DFT results

We ran r²SCAN on Y5Mg4Al4 (I4/m) and found that its bulk resistivity times mean free path along the axis where the product is largest is 32.1 ×10⁻¹⁶ Ω m².